Q: What does hybrid DFT (HSE06) give for trigonal PbMgSeTe (P3m1, #156)?
A: The calculated lowest direct band-gap energy E$_{dir}$ is 2.000 eV.